First-principles data

We ran r²SCAN on AsBePSi (space group I2_12_12_1, orthorhombic) (at 600 K) and found that its force from third-order IFCs as % of that from second-order IFCs at classical thermal displacements is 20, its four-phonon percentage of the total scattering rate of heat-carrying phonons is 14 and its percentage of lattice thermal conductivity from wave-like tunnelling is 0.00. We ran HSE06 + SOC on free carriers (electrons) in Ag2SSe2Sn (space group Cmc2_1, orthorhombic) and found that its peak relaxation-time-normalized power factor at room temperature is 1.3 ×10¹⁰ W/(m K² s), its peak relaxation-time-normalized power factor at 600 K is 3.6 ×10¹⁰ W/(m K² s) and its peak relaxation-time-normalized power factor at 900 K is 6.3 ×10¹⁰ W/(m K² s). We ran r²SCAN+U and HSE06 on VS3O9 (space group Cc) and found that its elastic tensor component C44 is 15.0 GPa, its elastic tensor component C55 is 22.2 GPa, its elastic tensor component C66 is 18.0 GPa, its elastic tensor component C15 is 2.7 GPa, its elastic tensor component C25 is 0.3 GPa and its elastic tensor component C35 is -2.4 GPa. We ran HSE06 + SOC on free carriers (electrons) in H3ISr2 (space group P-3m1, trigonal) and found that its thermoelectric power (TEP) at 900 K with doping of 1e+18 per cubic centimetre is -776 μV/K, its thermoelectric power (TEP) at 900 K with doping of 1e+19 per cubic centimetre is -577 μV/K, its thermoelectric power (TEP) at 900 K with doping of 1e+20 per cubic centimetre is -380 μV/K and its thermoelectric power (TEP) at 900 K with doping of 1e+21 per cubic centimetre is -188 μV/K. We ran r²SCAN on AlLa3MgS7 (space group P6_3, hexagonal) and found that its piezoelectric stress coefficient e_33 maximized over crystal orientation is 1.70 C/m², its piezoelectric coefficient d_33 maximized over crystal orientation is 46.9 pC/N, its max. piezo charge constant d (shear mode) is 48.4 pC/N, its magnitude of the hydrostatic piezoelectric coefficient d_h is 16.3 pC/N, its largest longitudinal open-circuit electric field per unit uniaxial stress is 181 mV m/N and its max. coupling kt² is 19.8 %. When K2PdS2 (space group Immm, orthorhombic) (at 300 K) is calculated with r²SCAN, the median group velocity of heat-carrying phonons along the direction of highest thermal conductivity is 2.2 km/s and the median lifetime of heat-carrying phonons along the direction of highest thermal conductivity is 4.9 ps. When CrSSb (space group P2_13, cubic) (at 600 K) is calculated with r²SCAN, the frequency below which phonons contribute 50% of κ_L is 61 cm-1 and the frequency below which phonons contribute 90% of κ_L is 100 cm-1. We ran r²SCAN on Sr4MgFe2O6S2 (space group P-4m2) (at 600 K) and found that its frequency below which phonons contribute 50% of κ_L is 69 cm-1 and its frequency below which phonons contribute 90% of κ_L is 323 cm-1. When RbGeB3O7 (space group Pna21) is calculated with r²SCAN, the dominant Raman mode frequency is 437 cm-1, the area % of the strongest Raman peak is 19, the scattering efficiency of the strongest Raman-active phonon is 29 ×10⁻⁹ per cm per sr, the Raman efficiency summed over all modes is 150 ×10⁻⁹ per cm per sr and the Tr(ε_∞)/3 is 2.47. When free carriers (electrons) in FGaO4S (space group C2/c, monoclinic) is calculated with r²SCAN + SOC, the thermoelectric power (TEP) at room temperature with doping of 1e+18 per cubic centimetre is -407 μV/K, the thermoelectric power (TEP) at room temperature with doping of 1e+19 per cubic centimetre is -216 μV/K and the thermoelectric power (TEP) at room temperature with doping of 1e+20 per cubic centimetre is -70 μV/K. We ran r²SCAN+rVV10 on HSbSr2 (space group P4/nmm, tetragonal) and found that its centroid of the Sr-projected phonon DOS is 108 cm-1, its centroid of the Sb-projected phonon DOS is 93 cm-1 and its centroid of the H-projected phonon DOS is 843 cm-1. When Sr2CaBi2 (space group P-3m1) is calculated with HSE06 + SOC, the intrinsic charge-carrier density (n_i, 300 K) is 3.4e+15 per cm³, the intrinsic charge-carrier density (n_i, 600 K) is 3e+17 per cm³ and the intrinsic charge-carrier density (n_i, 900 K) is 2e+18 per cm³. When Cu2Na2O11Si4 (space group P-1, triclinic) (at 300 K) is calculated with r²SCAN, the frequency below which phonons contribute 50% of κ_L is 64 cm-1 and the frequency below which phonons contribute 90% of κ_L is 293 cm-1. When Ba2Cu2F2STe (space group P4mm, tetragonal) is calculated with r²SCAN + SOC, the intrinsic charge-carrier density (n_i, 900 K) is 1.1e+16 per cm³. We ran r²SCAN on Li2UMo2O10 (space group P-1) and found that its Frohlich constant for electrons is 21.5 and its mean energy of the longitudinal polar phonons is 68 meV. We ran r²SCAN + SOC on electrons in Rb2CuTaS4 (space group Fddd) and found that its thermoelectric power (TEP) at 900 K with doping of 1e+18 per cubic centimetre is -758 μV/K, its thermoelectric power (TEP) at 900 K with doping of 1e+19 per cubic centimetre is -560 μV/K, its thermoelectric power (TEP) at 900 K with doping of 1e+20 per cubic centimetre is -361 μV/K and its thermoelectric power (TEP) at 900 K with doping of 1e+21 per cubic centimetre is -161 μV/K.